Crystal	Space group	Case	Theory	Remark	Result
one phosphorus atom on suspended defect-free monolayer 1H-WSe2	-	activated complex for permeation	rev-vdW-DF2 on r²SCAN+rVV10 geometries	bonds of the sheet break open	magnetic moment from the integrated net spin density 1 Bohr magnetons
cubic yttria	Ia-3, cubic	(Ge_Y–F_O) defect complex, charge 0, on the Y site with 6 O at 2.28 Å, atom: Y with 5 O at 2.23 to 2.32 Å and 1 F at 2.25 Å, 2.2 Å from the defect	PBEsol ΔSCF on r²SCAN geometries	such values missed their lab check, which had only other elements	ΔE_B(Y 3d) relative to the same site in the perfect lattice 0.22 eV; Y 3d core-level binding energy shift relative to the average over Y sites in the perfect crystal 0.19 eV
Pt on W's site in amorphous W39Si23N38	-	mean over sites	PBEsol on r²SCAN geometries	not checked against measurements; a learned potential made the glass; sites were chosen for an easy hop of the host's atom	migration barrier into a neighboring W vacancy 1.26 eV
the gas-phase oxidative addition Ni(CO)3 + H2S → NiH(SH)(CO)3	-	-	ωB97M-V//ωB97X-D3(BJ)	-	quantum tunnelling correction factor at 100 °C from the Eckart model for the highest transition state 1.1; quantum tunnelling correction factor at 200 °C from the Eckart model for the highest transition state 1; quantum tunnelling correction factor at 300 °C from the Eckart model for the highest transition state 1; quantum tunnelling correction factor at 400 °C from the Eckart model for the highest transition state 1
the reaction NiCl2* + H* → NiCl* + HCl* on Ni-terminated δ-Ni2Si(100) (axes b < a < c) precovered with 11.5 H per nm²	-	1.05 nm² cell	r²SCAN+rVV10//rev-vdW-DF2	this method puts whole depositions too far uphill; an adsorbed state may be short-lived	surface reaction energy ΔE, each adsorbate in its own cell -0.12 eV
C/Ir(100) adlayer system with atomic C	-	slab cell with a surface area of 1.19 nm²	r²SCAN+rVV10//rev-vdW-DF2	the surface itself rearranges; lies above a mixture of thinner and denser layers in rev-vdW-DF2	mean reaction energy per adsorbate for forming the adlayer from CH4(g) and H2(g), at 8.4 nm⁻² 1.45 eV; mean reaction energy per adsorbate for forming the adlayer from CH4(g) and H2(g), at 11.8 nm⁻² 1.84 eV
reaction CH4* → CH3* + H* on Si-terminated tetragonal MoSi2(112) precovered with 6.5 CH3 per nm²	-	slab cell with a surface area of 1.24 nm²	optB88-vdW//rev-vdW-DF2	not checked against measurements; the surface itself rearranges; the layer rearranges into a higher form than its reference, and a lower one may exist; an adsorbed state may be short-lived; the layer has a lower arrangement that the search missed; may include a further rebuilding of the surface	surface reaction energy ΔE, each adsorbate in its own cell 0.79 eV
diamond cubic Si	Fd-3m	Au on Si's site next to interstitial Li, net spin 1 μB at charge -1 and 0 μB at charge -2	HSE06	such values missed their lab check	Franck–Condon relaxation energy in charge state -1 after a vertical transition from charge state -2 0.10 eV; electron–phonon coupling strength (Huang–Rhys factor) in charge state -1, from the geometry of charge state -2 5.7; accepting-mode phonon energy ħΩ for charge state -1, along the -1/-2 configuration coordinate 18 meV; Franck–Condon relaxation energy in charge state -2 after a vertical transition from charge state -1 0.10 eV; electron–phonon coupling strength (Huang–Rhys factor) in charge state -2, from the geometry of charge state -1 5.8; accepting-mode phonon energy ħΩ for charge state -2, along the -1/-2 configuration coordinate 18 meV